## Rh_3 on ML 1T-SnS₂
r2SCAN+rVV10 results
remark: this method missed its lab check; reactions weren't searched for, so a lower one may exist
energy of the configuration with broken surface bonds relative to the lowest-energy intact one: -3.79 eV